First-principles data

SnTcO4 [I41md], (101) surface; r2SCAN (remark: may be polar); surface energy: 1.44 J/m²
LaMnCuGe2 [I-4m2], (116) surface; r2SCAN; surface energy: 1.09 J/m²
Ni2RhIn3 [Cmmm], (001) surface, no spin; r2SCAN; surface energy: 1.28 J/m²
Cs2BaTe2O8 [Cm], (010) surface; r2SCAN; surface energy: 0.36 J/m²
Ti2Fe3Al [P63/mmc], (20-21) surface; r2SCAN; surface energy: 2.49 J/m²
Cr6PdGa4 [P4/mmm], (001) surface; r2SCAN; surface energy: 1.18 J/m²
AgGaI4 [I-4], (100) surface; r2SCAN; surface energy: 0.08 J/m²
Cs2BaTiSe5 [P21], (001) surface; r²SCAN+rVV10; surface energy: 0.23 J/m²
sulphur [R-3], (40-41) surface; r²SCAN+rVV10; surface energy: 0.20 J/m²
MnV4Te4 [Cm], (010) surface; r²SCAN+rVV10; surface energy: 1.27 J/m²
U2Ir3Zn [P63/mmc], (10-10) surface; r2SCAN; surface energy: 1.92 J/m²
V3BC2 [Cmcm], (010) surface; r2SCAN; surface energy: 1.33 J/m²
Bi4As2Se3 [P-3m1], (0001) surface; r²SCAN+rVV10; surface energy: 0.16 J/m²
molybdenum sesquioxide [Pbcn], (100) surface; r2SCAN; surface energy: 1.27 J/m²
Co3Ni4H3 [R-3m], (0001) surface; r2SCAN; surface energy: 1.23 J/m²
MnFeB [C2/m], (110) surface; r2SCAN; surface energy: 2.38 J/m²